Calculations on monoclinic Ge7Si5 in No. 8 with GLLB-SC yield an orientationally averaged effective hole mass (harmonic average) of 0.146 m_e.

With WC, we obtain for orthorhombic ordered AlP0.75As0.25 in No. 38 an orientationally averaged effective hole mass (harmonic average) of 0.303 m_e.

Calculations on rhombohedral potassium niobium oxide (+1% uniaxial strain along [11-20]) with RPBE (remark: doubtful) yield an orientationally averaged effective hole mass (harmonic average) of 1.681 m_e.

Calculations on orthorhombic ordered Zr0.25Ti0.75O2 in No. 21 (+3% uniaxial strain along [001]) with DFT-r2SCAN (remark: doubtful) yield an orientationally averaged effective hole mass (harmonic average) of 2.326 m_e.

Calculations on triclinic V4AgLuO12 in No. 2 (+1% biaxial strain in the (001) plane, other dimensions held) with DFT-PBEsol (remark: doubtful) yield an orientationally averaged effective hole mass (harmonic average) of 9.233 m_e.

Calculations on orthorhombic SnTi2Ba3O9 in No. 65 (at 10 GPa) with DFT (LDA) yield an orientationally averaged effective hole mass (harmonic average) of 1.095 m_e.

Calculations on rock-salt RbBr in Fm-3m (-2% uniaxial strain along [001]) with PBE+D3(BJ) yield an orientationally averaged effective hole mass (harmonic average) of 1.353 m_e, an elastic strain energy of 2.786 meV atom⁻¹ and a uniaxial stress (+ tensile, − compressive) of -0.833 GPa.

Calculations on a freestanding sheet of palladium ditelluride with LDA+SOC (remark: doubtful) yield an orientationally averaged effective hole mass (harmonic average) of 1.042 m_e.

Calculations on cubic Ti2SrPbO6 in No. 225 with DFT-PBEsol yield an orientationally averaged effective hole mass (harmonic average) of 0.942 m_e.

With DFT-PBE, we obtain for tetragonal Zr2PbBaO6 in No. 123 (-0.5% biaxial strain in the (001) plane) (remark: doubtful) an orientationally averaged effective hole mass (harmonic average) of 1.604 m_e.

Calculations on rhombohedral Al3Ga4Sb7 in No. 160 with rSCAN yield an orientationally averaged effective hole mass (harmonic average) of 0.110 m_e.

Calculations on orthorhombic HfSi2O6 in No. 21 (+3% shear strain between [001] and [100]) with DFT-PBE (remark: doubtful) yield an orientationally averaged effective hole mass (harmonic average) of 2.857 m_e.

Calculations on rhombohedral germanium monoselenide with PW91 (remark: doubtful) yield an orientationally averaged effective hole mass (harmonic average) of 0.214 m_e.

Calculations on orthorhombic silicon dioxide in No. 33 (+3.6% uniaxial strain along [001]) with PBE+D3(BJ) yield an orientationally averaged effective hole mass (harmonic average) of 2.696 m_e, an elastic strain energy of 3.326 meV atom⁻¹ and a uniaxial stress (+ tensile, − compressive) of 2.375 GPa.

With PW91, we obtain for a freestanding sheet of indium(II) selenide (-0.75% biaxial strain in its plane) an orientationally averaged effective hole mass (harmonic average) of 3.775 m_e.

With SCAN, we obtain for Hf3ZrO8 in P1 (+1.5% biaxial strain in the (001) plane) an orientationally averaged effective hole mass (harmonic average) of 1.774 m_e.

Calculations on monoclinic GaAlInAs3 in No. 8 with r2SCAN+D3(BJ) yield an orientationally averaged effective hole mass (harmonic average) of 0.153 m_e.

Calculations on orthorhombic GeZrO3 in No. 38 (on the lattice of GeSnO3) with DFT-PBE yield an orientationally averaged effective hole mass (harmonic average) of 0.785 m_e.

Calculations on tetragonal ordered Hf0.2Zr0.8O2 in No. 139 (-2.25% biaxial strain in the (001) plane, other dimensions held) with DFT-PBEsol yield an orientationally averaged effective hole mass (harmonic average) of 0.724 m_e, an elastic strain energy of 24.77 meV atom⁻¹ and a mean in-plane normal stress in the tension-positive convention of -16.58 GPa.

With WC, we obtain for hexagonal AlBaBO3F2 in No. 190 (+1.5% uniaxial strain along [0001], other dimensions held) (remark: doubtful) an orientationally averaged effective hole mass (harmonic average) of 5.162 m_e.

Calculations on monoclinic AlGa2In3P6 in No. 8 with DFT-r2SCAN yield an orientationally averaged effective hole mass (harmonic average) of 0.264 m_e.

With DFT-PBEsol, we obtain for CdZn3S4 in P3m1 (+2.4% uniaxial strain along [1-100], other dimensions held) an orientationally averaged effective hole mass (harmonic average) of 0.456 m_e, an elastic strain energy of 3.962 meV atom⁻¹ and a uniaxial stress (+ tensile, − compressive) of 2.549 GPa.

Calculations on rhombohedral ZrAl2PbO6 in No. 155 with DFT-PBE yield an orientationally averaged effective hole mass (harmonic average) of 1.361 m_e.

With PBE+D3(BJ), we obtain for monoclinic ordered MoS1.25Se0.75 in No. 8 (-1.2% biaxial strain in the (100) plane) an orientationally averaged effective hole mass (harmonic average) of 0.856 m_e, an elastic strain energy of 4.557 meV atom⁻¹ and a mean in-plane normal stress in the tension-positive convention of -3.231 GPa.